K₂Sn₂Se₃ [Pmmn]
functional: rev-vdW-DF2
net magnetic moment: 0.00 μB/atom

BaHfSe₃ [Pnma], anion: Se
functional: r²SCANh
energy of hydrolysis to H2Se: -0.71 eV per H₂O

SrSnP₂ [P2₁2₁2₁]
functional: r²SCAN+rVV10
density: 4.15 g/cm³
energy above competing phases: 55 meV/atom
cohesive energy: 3.83 eV/atom

ScSbN [I4/mmm]
functional: r²SCAN+rVV10
volume: 18.2 Å³/atom

CaYCo2C2 [P-4m2]
functional: DFT-r2SCAN
largest atomic moment: 1.50 μB
magnetisation: 0.00 T
size of the spin polarisation at Fermi level: 0.00 %
lead of parallel spins over the best other order: -66 meV per magnetic atom

Ag3PdGaO4 [P4/nmm]
functional: DFT-r2SCAN
formation energy: -0.60 eV/atom

InAl3O6 [Pna21]
functional: DFT-r2SCAN
volume: 10.1 Å³/atom

garnet-type Mn₃Cr₂Ge₃O₁₂
functional: r²SCAN+U
largest atomic moment: 4.41 μB
magnetisation: 1.12 T
lead of parallel spins over the best other order: 1 meV per magnetic atom
measured: saturation moment per atom = 0.51 μB (garnet, extrapolated to 0 K; not saturated at 60 kOe)

BaCd₂(AsO₄)₂ [R3̄]
functional: AFQMC on cohesion (with the RPA's size correction)
cohesive energy by AFQMC: 4.31 eV per atom
share of the cohesive energy that comes from correlation: 47 %

Al2Ge2O7 [P-1], (-111) surface
functional: DFT-r2SCAN
surface energy: 1.34 J/m2

LaMg2GaO5 [Cmcm]
functional: DFT-r2SCAN
formation energy: -2.85 eV/atom

MgBe₃TiB₃P₃O₁₈ [P6̄c2]
functional: DFT-HSE06
Young's modulus in HSE06: 255 GPa
shear modulus in HSE06: 100 GPa
bulk modulus in HSE06: 192 GPa
Young's modulus over density: 90.5 GPa cm³/g

Sc3B [P-3m1]
functional: DFT-r2SCAN
remark: the magnetic order is undecided
net magnetic moment: 0.16 μB/atom

rocksalt rubidium fluoride [Fm3̄m]
functional: the relaxation of a second structure type (r²SCAN)
computed change of the functional's gap to the zinc-blende form: -1.02 eV
change of volume to the zinc-blende form: 33.9 %

GeTeSe [P2₁/m]
functional: HSE06 with spin-orbit coupling
excess of the least direct gap over the band gap by HSE06 with spin-orbit coupling: 0.03 eV
narrowing of HSE06's band gap by spin-orbit coupling: -0.22 eV
band gap by HSE06 without spin-orbit coupling: 0.00 eV

Mn₂Ni₂SiAs [R3m]
functional: DFT-r2SCAN
volume: 14.1 Å³/atom

Fe₅SiB₂ [I4/mcm]
functional: DFT-PBEsol
density: 7.31 g/cm³
energy above competing phases: 23 meV/atom
states at Fermi level: 0.93 per eV per atom

Cs₄BiCu₆SbF₂₂ [Pm]
functional: r²SCAN+U
volume: 16.7 Å³/atom

MgAl2SiO6 [R-3]
functional: DFT-r2SCAN
net magnetic moment: 0.00 μB/atom

VCu₂Zn [P4/mmm]
functional: DFT-r2SCAN
computed band gap: 0.00 eV

CrMoF₆ [R3̄]
functional: r²SCAN+U
volume: 12.9 Å³/atom

HfTi3O5 [C2/m]
functional: r²SCAN+U
formation energy: -2.96 eV/atom

Th₂C₂Sb [C2/c]
functional: DFT-r2SCAN
net magnetic moment: 0.00 μB/atom

Li₆MnO₄ [P4̄2m]
functional: r²SCAN+U
formation energy: -1.94 eV/atom